DFT results

With HSE06 ΔSCF on r²SCAN+rVV10 geometries, we obtain for a C atom (in C12H14O3Y; bonded to 3 H and C; one of 2 alike) of the adsorbed product of the step O-Y(MeCp)2* + O3 → O-Y(MeCp)(MeCpO3)* (earlier: Y(MeCp)3 binds at O-H and loses MeCp as MeCpH) on α-cristobalite SiO2(101) with 4.9 single silanols per nm² (coverage 0.61 per nm²) (remark: its lab check passed, but had no case like this; the product may have lower forms) a core-level C 1s binding energy (from the vacuum level of the adsorbate-free surface, calibrated to one measured line) of 290.14 eV.